formula, symmetry, functional, remark, structural energy difference relative to the I41/amd form [meV atom⁻¹]
hexagonal SrSi2, P6_3/mmc, HISS, doubtful: it includes the strain energy of another functional's geometry, -7.15